Calculated properties

(001)-oriented polar orthorhombic HfO2 (space group Pca2_1) between short-circuited (110)-oriented molybdenum electrodes, 8 cation planes thick, bcc Mo strained to fit the film, abrupt single-domain model, polarization counted from cubic fluorite, with 1/2 H added for each outermost cation at its top interface, polarized away from the top interface, at the interface that the polarization points away from by r²SCAN+rVV10 (remark: not checked against measurements) => areal density of contacts from the film's Hf to the electrode's Mo 22.9 per nm², shortest length of contacts from the film's Hf to the electrode's Mo 2.93 Å, mean length of contacts from the film's Hf to the electrode's Mo 3.43 Å
short-circuited TiN(111)/Hf0.5Zr0.5O2(001)/TiN(111) capacitor with a polar Pca2_1 film and Ti-terminated electrodes, 8 cation planes thick, ordered alloy, rock-salt TiN strained to fit the film, abrupt single-domain model, polarization counted from cubic fluorite, with Mo in place of the metal of the electrode's first plane at its top interface, polarized away from the top interface, at the interface that the polarization points away from by r²SCAN+rVV10 (remark: not checked against measurements; the film became distorted at an interface) => areal density of contacts from the film's Hf to the electrode's Mo 11.4 per nm², shortest length of contacts from the film's Hf to the electrode's Mo 2.91 Å, mean length of contacts from the film's Hf to the electrode's Mo 3.29 Å